DFT results

According to r2SCAN+rVV10 with HSE06 band edges, arsenic on the aluminum site (As_{Al}) in chalcopyrite In0.5Al0.5As has a zero-phonon line for hole capture in charge state 0 of 0.96 eV, a Franck–Condon shift for hole capture at charge 0 of 0.13 eV, an average phonon energy ⟨ħω⟩ for hole trapping at a defect of charge 0 of 26 meV, a Huang–Rhys factor S (lower bound, hole capture, q = 0) of 5.1, a classical barrier for nonradiative hole capture in charge state 0 of 1.29 eV and an emission maximum assuming radiative hole capture by a center of charge 0 of 0.82 eV.
At the HSE06 level, a gold dopant on a gallium site (Au_{Ga}) in β-Ga2O3 (site multiplicity 4, Wyckoff letter i, coordinates 0.34, 0, 0.19) shows a PL band width W(300 K) for electron capture by the +1 state of 0.72 eV.
At the HSE06 level, the complex formed by a silicon dopant on an aluminum site and a vacancy on the aluminum sublattice (Si_{Al}–V_{Al}) in θ-Al2O3 (remark: the host may rearrange around Si_Al–v_Al(+2); v_Al(+2) can rearrange into a lower defect; the host may rearrange around v_Al(+2)) shows a binding energy Eb for Fermi energy at the valence band edge (isolated defects minus complex) of -0.99 eV.
According to r2SCAN+U, the Mn2Ca4O7(201) surface (#64) (top layer CaO, then 2 O, Ca, Mn and O) has an unoccupied surface-state position below the conduction band edge of 0.13 eV and a directionally averaged tensile surface stress of 0.9 N/m.
According to HSE06, the complex formed by a manganese dopant on a gallium site and a tin dopant on a gallium site (Mn_{Ga}–Sn_{Ga}) in GaN has a binding energy Eb for Fermi energy at the valence band edge (isolated defects minus complex) of -0.79 eV, a binding energy Eb for Fermi energy at mid-gap (isolated defects minus complex) of 0.47 eV, a binding energy Eb for Fermi energy at the conduction band edge (isolated defects minus complex) of 0.47 eV and a binding energy Eb for neutral defects (isolated defects minus complex) of 2.07 eV.
According to r2SCAN, the AlCo2Ho6(011) surface (#71) (top layer a half-occupied layer of Al, then Ho) has a work function Φ of 3.2 eV.
At the r2SCAN with HSE06 band edges level, a vacancy on the oxygen sublattice (V_{O}) in WLu6O12 (#148) (crystallographic site 18f, atomic coordinates (0.03, 0.22, 0.4)) (remark: further charges may be stable) shows a (+1/+2) defect level above the top of the valence band of 3.23 eV and a (+1/+2) defect level below the bottom of the conduction band of 1.08 eV.
At the r2SCAN with HSE06 band edges level, Nd vacancy in NdGa3(BO3)4 (R32) (in the growth that favours it most) (remark: further charges may be stable) shows a defect formation energy E^f for a mid-gap Fermi level of 0.76 eV.
At the r2SCAN level, BiIn5 (#155) shows a minimum In–In interatomic distance of 3.28 Å and a closest In–Bi contact distance of 3.36 Å.
According to r2SCAN with HSE06 band edges, a nitrogen dopant on an oxygen site (N_{O}) in LiCl·H2O (#63) (remark: further charges may be stable) has a number of unpaired spins in charge state +3 of 0.00, a number of unpaired spins in charge state +1 of 0.00, a number of unpaired spins in charge state 0 of 1 and a number of unpaired spins in charge state -1 of 0.00.
At the r2SCAN+rVV10 with HSE06 band edges level, SI2O6 (#15) (remark: only lower bounds) shows a p-type Fermi-level pinning energy relative to the valence band maximum of 0.37 eV.
According to r2SCAN, the AlV3C2(0001) surface (#194) (top layer Al, then V and, on the other side, top layer V, then C) has a mean specific surface energy of 2.42 J m-2 and an isotropic part of the mean tensile surface stress of 0.4 N/m.
According to r2SCAN with HSE06 band edges, an interstitial hydrogen atom (H_{i}) in dmitryivanovite (Al2CaO4) (at the allowed chemical potentials that minimize its formation energy) has a defect formation energy E^f for a mid-gap Fermi level of 0.94 eV.
According to r2SCAN with HSE06 band edges, Mg on Na's site in antifluorite Na2S (Fm-3m) (in the growth that favours it most) has a defect formation energy E^f for a mid-gap Fermi level of -0.71 eV.
According to r2SCAN+rVV10, Nb2CuS6 (#12) has an interlayer distance in the bulk crystal of 5.91 Å and a min. interlayer contact length of 3.42 Å.
At the r2SCAN+rVV10 with HSE06 band edges level, Si on Ga's site in CaGa2Se4 (I422) (in the growth that favours it most) (remark: further charges may be stable) shows a defect formation energy E^f for a mid-gap Fermi level of 0.18 eV.